First-principles data

Formula, Space group, Case, Theory, Result
TaRuCoZn, F-43m, -, DFT-HSE06, shear modulus (Hill average) 128.6 GPa; Young's modulus (Hill average) 327.2 GPa; elastic constant C11 380.4 GPa; elastic constant C12 169.0 GPa; elastic constant C44 146.6 GPa; Poisson's ratio (Hill average) 0.272
La2CuC, Immm, fixed La2RuC cell, mBEEF, density of states within about 0.2 eV of the Fermi level 0.702 states/eV per atom; mean Fermi velocity 3.394 10⁵ m/s
Pt4Cu3, R3, -, DFT-r2SCAN, lowest optical phonon at the zone centre (negative if imaginary) 89.80 cm⁻¹
Cs2K2AgAuSb2, P-1, -, DFT-PBEsol, hole mass (harmonic mean over directions) 1.569 m_e; shear modulus (Hill average) 8.45 GPa; Young's modulus (Hill average) 21.92 GPa; highest zone-centre vibration of the computed cell 191.5 cm⁻¹; energy of mixing from CsKAgSb and CsKAuSb in the P21/m structure -0.603 meV/atom; Poisson's ratio (Hill average) 0.298
Ni2AuIn2, P3m1, -, DFT-r2SCAN, "density of states within about 0.2 eV of the Fermi level 0.502 states/eV per atom; Drude plasma energy (mean over directions) 5.710 eV; Drude plasma energy (in the basal plane) 6.334 eV; Drude plasma energy (along c) 4.190 eV; resistivity times mean free path, ρλ (mean over directions) 10.27 10⁻¹⁶ Ω m²; resistivity times mean free path, ρλ (in the basal plane) 8.531 10⁻¹⁶ Ω m²"
ordered In0.4Al0.6Sb, I-4m2, -, PET-OMAD-S (machine-learned potential), volume 31.2 Å³ per atom
InAlPAs, Pmm2, -, DFT (LDA), volume 23.4 Å³ per atom
K3Sc2AlSb3H3, R3, -, MS1, formation energy -0.47 eV per atom
RbICl2, P63/mmc, -, rMS-RPBEl, volume 54.6 Å³ per atom
HgSb2S4, C2/m, -, vdW-DF-C09, volume 23.9 Å³ per atom
YZr2Rh3, P4/mmm, -, DFT-r2SCAN, "Drude plasma energy (mean over directions) 5.216 eV; Drude plasma energy (in the basal plane) 5.356 eV; Drude plasma energy (along c) 4.925 eV; resistivity times mean free path, ρλ (mean over directions) 9.413 10⁻¹⁶ Ω m²; resistivity times mean free path, ρλ (in the basal plane) 9.023 10⁻¹⁶ Ω m²; resistivity times mean free path, ρλ (along c) 10.30 10⁻¹⁶ Ω m²"
CaHf2Pt2, I4/mmm, -, DFT-HSE06, lowest optical phonon at the zone centre (negative if imaginary) 109.5 cm⁻¹